Computed values

formula; system; method; remark; principal component of A(¹⁷⁷Hf) with the smallest absolute value [MHz]; intermediate-magnitude principal value of the ¹⁷⁷Hf hyperfine tensor [MHz]; ¹⁷⁷Hf principal hyperfine coupling constant (largest in magnitude) [MHz]
monoclinic HfO₂; O-site S paired with interstitial F, charge 0, spin 1/2, on the O site with 3 Hf at a mean 2.08 Å, about C1 symmetry, nucleus: Hf with 7 O at 2.04 to 2.24 Å, 4.08 Å from the atom with the most spin; HSE06; "this charge is never the stable one; the isotropic part lacks core polarization"; 9.90; 10.1; 16.4